Simulation summary

Task: estimate the r²SCAN+SOC result for As substituting for Si in Pd13Si2 in No. 2 (1 in 4).
Answer: DOS within ~0.4 eV of EF 0.773 states/eV per atom

Q: What does hybrid DFT (HSE06) give for Sn substituting for Sb in KLi2Sb in No. 160 (1 in 8)?
A: The calculated maximum gap around the Fermi energy is 0.497 eV and the calculated highest occupied to lowest unoccupied eigenvalue gap is 0.000 eV.

Q: What does DFT (LDA) give for a (100)-oriented surface of Sc2MoSi2 in No. 127 (10.0 Å film)?
A: The vacuum work function is 3.93 eV.

Task: estimate the DFT-PBEsol result for a neutral vacancy on the Zn sublattice in ZnIn2GeO6 in No. 12 (40-atom cell, from the pure elements).
Answer: ΔEf 5.01 eV